DFT results

ZnAlInSe4 [I-4, #82], neutral aluminum-on-indium antisite defect (Al(In)), 35-atom cell, from the pure elements | DFT (PBE) | defect formation energy -0.76 eV
Mg4TeSe3 [R3m, #160], neutral selenium vacancy (V(Se)) (site 2 of 3), under -3% of biaxial strain in the (0001) plane (on the ordered crystal's own axes), 32-atom cell, from the pure elements | PET-OMAD-S+D3(BJ) (machine-learned potential) | defect formation energy 4.01 eV
Hf3ZrN4 [Cmmm, #65], neutral zirconium vacancy (V(Zr)), under +0.75% of biaxial strain in the (001) plane ({110} on the underlying cubic axes), 32-atom cell, from the pure elements | DFT (PBEsol) | defect formation energy 2.74 eV
BaPbO3 [Imma], neutral H interstitial, 30-atom cell, from the pure elements | MACE-MPA-0 (machine-learned potential) | defect formation energy -1.23 eV
In4PAs3 [I-42m, #121], neutral arsenic vacancy (V(As)) (site 2 of 2), 32-atom cell, from the pure elements | DFT-LDA (remark: doubtful: it includes the strain energy of another functional's geometry) | defect formation energy 2.78 eV
Al3GaSb4 [P-43m], neutral Al vacancy, 32-atom cell, from the pure elements | DFT (PBEsol) | defect formation energy 2.52 eV
IrMoO5 [Amm2], neutral O vacancy (next to 1 Ir and 2 Mo), 28-atom cell, from the pure elements | DFT (PBE) (remark: doubtful: it includes the strain energy of another functional's geometry) | defect formation energy 3.18 eV
ScNbS2Se2 [P3m1, #156], neutral scandium vacancy (V(Sc)), 24-atom cell, from the pure elements | PBE+D3(BJ) | defect formation energy 5.46 eV
RuCu2Al6 [P-3m1], neutral Al-on-Ru antisite, 36-atom cell, from the pure elements | SCAN (remark: doubtful: it includes the strain energy of another functional's geometry) | defect formation energy 1.49 eV
ZrNb2CN2 [I4/mmm, #139], neutral nitrogen-on-carbon antisite defect (N(C)), 30-atom cell, from the pure elements | DFT (PBEsol) | defect formation energy -1.71 eV
GeBi2Sb2Te7 [P-3m1, #164], neutral antimony-on-bismuth antisite defect (Sb(Bi)), 36-atom cell, from the pure elements | rev-vdW-DF2 | defect formation energy 0.25 eV
Ge2Sc2Te5 [P-3m1, #164], neutral germanium vacancy (V(Ge)), 36-atom cell, from the pure elements | PET-OMAD-S (machine-learned potential) (remark: doubtful: it includes the strain energy of another functional's geometry) | defect formation energy 0.20 eV